Computed values

* Ag4BiSb3Sr2 (C222, no. 21), Ga incorporated on the Sb sublattice (4-fold site), 1 in 9: r2SCAN a 6.571 Å, b-axis lattice constant 6.607 Å, unit cell dimension c 12.12 Å, average nearest-neighbor distance at the 4-coordinate dopant site 2.747 Å, relative change in volume per atom -1.645 %